Calculated properties

compound & symmetry & system & method & remark & result \\
\hline
tetragonal Ta$_3$B$_2$ & P4/mbm, tetragonal & J ∥ [001] on (110), single crystal, Fuchs-Sondheimer-type diffuse surfaces with p = 0 & r2SCAN + a Boltzmann size-effect model & not checked against measurements; its bulk resistivity comes from a calculation that missed its lab check & square-wire resistivity at 295 K (5 nm wide) 28.0 μΩ cm; square-wire resistivity at 295 K (10 nm wide) 17.5 μΩ cm; square-wire resistivity at 295 K (20 nm wide) 12.0 μΩ cm \\
DEA reaction of an isolated Se(OH) molecule yielding Se⁻ and neutral OH & - & - & CCSD(T)//ωB97X-D3(BJ) & not checked against measurements & thermochemical threshold energy at 0 K 0.82 eV \\
Pd interstitial inside the layer of free-standing monolayer 2H-WSe$_2$ & - & - & r2SCAN+rVV10 & - & most stable charge with Fermi level in mid gap 0.00 e \\
the gas-phase dissociative electron attachment e⁻ + SbCl5 → SbCl4 + Cl⁻ & - & - & r2SCAN-D4//ωB97X-D3(BJ) & not checked against measurements & thermochemical threshold energy at 0 K -1.26 eV \\